Calculated properties

| crystal | system | method | remark | result |
|---|---|---|---|---|
| indium gallium oxide (amorphous, 1 In per 5 Ga) | O atom (bonded to 1 In and 2 Ga at 1.82 to 2.14 Å) (the lower in coupling of 2 such), defect-free, quenched sample 6 | DFT-r2SCAN | such values missed their lab check; a learned potential made the glass | ¹⁷O quadrupole coupling constant (C_Q) 5.26 MHz; quadrupolar asymmetry parameter ηQ 0.25 |
| amorphous In-Zn oxide (In:Zn = 2:1) | O atom (bonded to 3 In; 3.65 Å from the defect) at an O vacancy holding one H (charge -1; as H on metal; the missing O was bonded to 3 In and 1 Zn; nearest metals In at 1.9 Å, In at 2.1 Å, In at 2.6 Å, Zn at 2.7 Å and In at 2.9 Å) | LAK on r2SCAN geometries | such values missed their lab check; a learned potential made the glass; it may ionize in a larger cell; metals trap two of the electrons, and in HSE06 such forms are almost never as stable as charge +1 | ¹⁷O quadrupole coupling constant (C_Q) 4.26 MHz |
| amorphous In-Ga-Zn oxide (In:Ga:Zn = 2:3:1) | O atom (bonded to 2 Ga and 1 Zn; 2.01 Å from the defect) at interstitial H (charge +1; as a hydroxyl; nearest metals Zn at 2.3 Å, Ga at 2.6 Å, In at 2.6 Å, In at 2.7 Å and Ga at 2.9 Å) | DFT-r2SCAN | such values missed their lab check; a learned potential made the glass | ¹⁷O quadrupole coupling constant (C_Q) -4.69 MHz; quadrupolar asymmetry parameter ηQ 0.89 |
| amorphous In-Ga oxide (In:Ga = 1:2) | O atom (bonded to 2 In and 1 Ga; 2.51 Å from the defect) at interstitial H (charge +1; as a hydroxyl; nearest metals Ga at 2.3 Å, In at 2.6 Å, In at 2.6 Å, Ga at 2.7 Å and Ga at 2.7 Å) | DFT-r2SCAN | such values missed their lab check; a learned potential made the glass | ¹⁷O quadrupole coupling constant (C_Q) 5.37 MHz; quadrupolar asymmetry parameter ηQ 0.36 |
| a-InGaZnO (In:Ga:Zn = 1:4:1) | O atom (of a hydroxyl; neighbours Ga at 2.03 Å (which has 5 O), In at 2.22 Å (6 O), In at 2.23 Å (5 O); H at 0.963 Å; 0.96 Å from the defect) at interstitial H (charge +1; as a hydroxyl; nearest metals Zn at 2.4 Å, Ga at 2.5 Å, Ga at 2.5 Å, In at 2.7 Å and In at 2.8 Å) | DFT-r2SCAN | such values missed their lab check; a learned potential made the glass | ¹⁷O quadrupole coupling constant (C_Q) -5.88 MHz; quadrupolar asymmetry parameter ηQ 0.21 |
| underdense amorphous InGaZnO4 of density 4.75 g/cm³ | O atom (bonded to 2 In and 1 Ga; 3.32 Å from the defect) at an O vacancy holding one H (charge +1; as H on metal; the missing O was bonded to 2 In and 1 Ga; nearest metals Ga at 1.7 Å, In at 2.2 Å, In at 2.3 Å, Ga at 3.0 Å and Zn at 3.1 Å) | DFT-r2SCAN | such values missed their lab check; a learned potential made the glass; the sign means little, as η is near 1 | ¹⁷O quadrupole coupling constant (C_Q) -4.45 MHz; quadrupolar asymmetry parameter ηQ 0.99 |